Calculated properties

- V3Se (Pm-3n): DFT-r2SCAN lowest zone-centre optic mode frequency (negative when imaginary) 150.9 cm-1